compound; space group; functional; formation energy per atom [eV/atom]
SrMo2As2; I4/mmm; r²SCAN; -0.57
Li2Er4H4S5; R-3m; GGA-PBEsol; -1.58